According to rev-vdW-DF2, the transfer of one chlorine atom from NiCl2* to the surface, leaving NiCl*, on I-modified NiSi(111) (Ni/Si-terminated, 5.2 preadsorbed I/nm²) (periodic surface cell of 1.16 square nanometres) (remark: the barrier may be too high, as the path starts above the reactants' lowest state; the saddle has no imaginary mode on a rigid slab; the layer rearranges into a higher form than its reference, and a lower one may exist; the saddle is mainly another motion than the bond's breaking) has a TS Ni···Cl distance (bond cleavage) of 2.23 Å, a net Bader charge on the adsorbate in the activated complex of -1.25 e and a ZPVE correction to the forward barrier height of -0.01 eV.
At the r2SCAN level, an In atom (bonded to 5 O; 3.88 Å from the defect) at an O vacancy with one H 2.8 Å away (charge -1; as H on metal; the missing O was bonded to 4 In; the metals nearest to the vacant site are In at 1.7 Å, In at 2.0 Å, In at 2.2 Å, In at 2.4 Å and Ga at 3.4 Å) in non-crystalline In–Ga–Zn oxide with [In]:[Ga]:[Zn] = 3:2:1 (remark: not checked against measurements; a learned potential made the glass; it may ionize in a larger cell; metals trap two of the electrons, and in HSE06 such forms are almost never as stable as charge +1; without the cell's charged background, about 0.2 eV higher per unit of positive charge; with the core hole its sign may differ) shows an initial-state In 1s core-level shift (CLS) from the mean In binding energy in the defect-free film of -0.26 eV and an initial-state indium 1s core-electron binding energy minus that of the same atom without the defect of -0.01 eV.
According to HSE06, an N vacancy with added O near the interface of Si3N4 on Si(001) (2.1 Å into the amorphous Si3N4 from interface 1) (remark: one site in one model; a lower state of another sort isn't counted; includes a wider rearrangement of the stack; the defect moves or rebonds away from this site; not checked against measurements) has a passivation reaction energy referenced to molecular O2 (E_F at Si mid-gap, negative = exothermic) of -5.92 eV and a ΔE_r of passivation by H2O releasing H2 (ΔE_r < 0 exothermic), E_F = midgap of Si of -3.31 eV.
At the HSE06 level, a Si vacancy near the 4H-SiC/nitrided SiO2 interface, polar faces (6.4 Å into the 4H-SiC from interface 2, the C face, (000-1), of 4H-SiC against nitrided SiO2, at a site bonded to 4 C) (remark: one site in one model; the defect moves or rebonds away from this site; this method missed its lab check; includes rebonding) shows a vertical charge transition level (charge +1 to 0) above the valence-band maximum of 4H-SiC of 2.64 eV, an ionic relaxation energy in charge state 0 after a vertical transition from charge state +1 of 0.60 eV, a vertical charge transition level (charge 0 to +1) above the valence-band maximum of 4H-SiC of 1.48 eV, an ionic relaxation energy in charge state +1 after a vertical transition from charge state 0 of 0.55 eV and a mass-weighted displacement ΔQ between charge states +1 and 0 of 10.8 amu^½ Å.